First-principles data

[r2SCAN+rVV10] α-cristobalite SiO2(101) with 4.9 single silanols per nm², surface O atom (bonded to Si, and to Sn of the adsorbate; 0.4 Å below the adsorbate-free surface's top heavy atom) beside the adsorbed product of the step O-Sn(NMe2)3* + H → O-Sn(NMe2)2* + HNMe2 (earlier: Sn(NMe2)4 binds at O-H and loses NMe2 as HNMe2), coverage 0.61 per nm² (remark: the product may have lower forms): bond length O-Si = 1.59 Å, bond length O-Sn (to the adsorbate) = 2.00 Å